Simulation summary

Q: What does PBEsol give for the (100) facet of Ni$_{2}$Al$_{5}$ (No. 12) (4.4 Å slab)?
A: The density of states within about 0.2 eV of the Fermi level is 0.584 states/eV per atom.

Task: estimate the AM05 result for the (11-20) surface of YLuO3 (P63/mmc) (5.5 Å film) (remark: doubtful: it includes the strain energy of another functional's geometry).
Answer: surface energy 1.37 J/m2

Task: estimate the SevenNet-0 (machine-learned potential) result for SnPbGe$_{2}$Se$_{2}$S$_{2}$ (No. 1).
Answer: bulk modulus 24 GPa

Task: estimate the PBEsol result for Ba$_{2}$AlNbO$_{6}$ (barium aluminum niobate) (No. 123) (remark: doubtful).
Answer: mean electron mass 0.41 m_e

Task: estimate the r²SCAN result for a sheet of 2H-TaS2 (P63/mmc) (1 layer) (remark: doubtful: it includes the strain energy of another functional's geometry).
Answer: energy of formation -1.20 eV/atom

Q: What does AM05 give for the (110) facet of TiVMnFe (No. 99) (4.1 Å slab) (remark: doubtful)?
A: The work function is 4.01 eV.

Q: What does PBE give for a neutral Ti interstitial in Ti5Te4 (I4/m) (27-atom cell)?
A: The density of states within about 0.4 eV of the Fermi level is 0.900 states/eV per atom.

Task: estimate the WC result for the (110) facet of Li$_{2}$PdGa (No. 216) (12.8 Å slab).
Answer: calculated band gap 0.00 eV

Task: estimate the PBE result for the (100) facet of ordered Si$_{1.5}$Ge$_{0.5}$C (No. 119) (4.9 Å slab) (remark: doubtful: it includes the strain energy of another functional's geometry).
Answer: surface energy 1.37 J/m2

Q: What does SCAN give for Ag$_{Mg}$ in C15 Mg$_{2}$La (substituted fraction x = 1/16)?
A: The density of states within about 0.4 eV of the Fermi level is 0.881 states/eV per atom.

Task: estimate the PBEsol result for ordered Cd$_{0.25}$Mg$_{0.5}$Zn$_{0.25}$Te (No. 6).
Answer: energy of formation -0.59 eV/atom

Q: What does vdW-DF-cx give for Al7P3Sb3As (P1) (remark: doubtful: it includes the strain energy of another functional's geometry)?
A: The energy of mixing from Al7P3As4 and Al7P3Sb4 in the C2 structure is 4.602 meV/atom.

Q: What does PBE give for AgBiO$_{2}$ (No. 26) (remark: doubtful)?
A: The lowest optical phonon at the zone centre (negative if imaginary) is -77.51 cm⁻¹, the mean electronic relative permittivity is 8.293 and the long-wavelength refractive index (mean over directions) is 2.880.

Q: What does PBE0@PBE give for the (100) facet of ordered In$_{0.8}$Al$_{0.2}$P$_{0.8}$Sb$_{0.2}$ (No. 82) (18.7 Å slab)?
A: The calculated smallest direct gap is 2.356 eV.

Task: estimate the PBEsol result for Ga2AlInO6 (Cm).
Answer: mean distance from Al to its 4 nearest neighbours 1.796 Å and mean distance from In to its 4 nearest neighbours 2.128 Å

Task: estimate the LDA result for BAs (boron monoarsenide) (No. 187).
Answer: energy of formation 0.44 eV/atom

Task: estimate the HSE06@PBE result for zinc-blende HfC (F-43m) (remark: doubtful: the step to a band edge, which was taken from another method's bands, may not hold here).
Answer: calculated smallest direct gap 0.917 eV

Task: estimate the PBE result for LaSn$_{2}$Pb (No. 123).
Answer: energy of formation -0.53 eV/atom

Q: What does PBEsol give for Ta$_{2}$WSi$_{6}$ (No. 21)?
A: The density of states within about 0.4 eV of the Fermi level is 0.287 states/eV per atom.

Q: What does HSE03 give for Be$_{3}$ZnO$_{4}$ (No. 38)?
A: The calculated band gap is 5.25 eV.

Task: estimate the PBE result for wurtzite-derived zinc silicon nitride.
Answer: calculated band gap 3.63 eV

Q: What does PBEsol give for a (11-20) film of GaAlP2 (about 8 Å thick ({110} on the underlying cubic axes), with N for the outermost P)?
A: The mean distance to the nearest neighbour is 2.032 Å, the height between the outermost atoms is 4.665 Å and the distance from a replaced site to the nearest atom of the rest of the film is 1.850 Å.

Task: estimate the PBE+D3(BJ) result for a free-standing 2D crystal of SnPtS$_{3}$Se (No. 6) (thickness 1 layer).
Answer: cleavage energy 0.43 J/m2

Task: estimate the PET-OMAD-S (machine-learned potential) result for ordered In$_{0.5}$Ga$_{0.5}$Bi (No. 156).
Answer: lowest optical phonon at the zone centre (negative if imaginary) 21.86 cm⁻¹

Q: What does PW91 give for the (001) facet of huebnerite manganese tungsten oxide (10.0 Å slab)?
A: The largest spin moment on one atom is 4.270 μB.

Q: What does LDA give for a free-standing 2D crystal of PtSeTe (No. 156) (N = 2 layers) (remark: doubtful)?
A: The work function is 5.37 eV.

Task: estimate the PBEsol result for a free-standing 2D crystal of GeS (germanium(II) sulfide).
Answer: ionization energy 4.54 eV

Q: What does rev-vdW-DF2 give for Zn$_{Al}$ in Ni$_{12}$Al$_{2}$BiSb (No. 42) (substituted fraction x = 1/4) (remark: doubtful: it includes the strain energy of another functional's geometry)?
A: The substitution energy is 1.12 eV.

Task: estimate the MACE-MPA-0 (machine-learned potential) result for ZrGeSi$_{2}$N$_{4}$O$_{2}$ (No. 1).
Answer: shear modulus (Hill average) 45.20 GPa, Young's modulus (Hill average) 115.3 GPa, highest zone-centre vibration of the computed cell 889.5 cm⁻¹, energy of mixing from GeSiN2O and ZrSiN2O in the Cm structure 57.78 meV/atom, Poisson's ratio (Hill average) 0.275 and longitudinal speed of sound in a polycrystal 6.295 km/s

Q: What does r2SCAN+D3(BJ) give for zinc-blende tin monocarbide?
A: The calculated band gap is 0.88 eV.

Task: estimate the PBEsol result for InSe (indium(II) selenide) (No. 140).
Answer: volume 26.4 Å³/atom

Q: What does WC give for a neutral Cl vacancy in K2PdCl4 (P4/mmm) (28-atom cell, from the pure elements) (remark: doubtful: it includes the strain energy of another functional's geometry)?
A: The defect formation energy is 2.63 eV.